Calculated properties

RPBE//r²SCAN+rVV10 gives the etch step (*Ge)GeF3 + Cl2(g) → *GeCl + GeClF3(g) (Cl2 breaking the last Ge-Ge back bond; once the site has reacted with 2 F2) on F-terminated Ge(110) with one F per top-layer Ge atom (periodic surface cell, 1.36 nm² in area) (remark: not checked against measurements) a reaction energy (from the separated reactants to the separated products) of -3.40 eV.